Calculated properties

Crystal  Case  Method  Remark  Relaxation volume in charge state 0 [Å3]
zinc-blende SiC  substitutional P impurity at the Si site next to a Si vacancy, minimum-energy geometry along the jump path  PBEsol  a rival form or path lies close; not checked against measurements  -9.8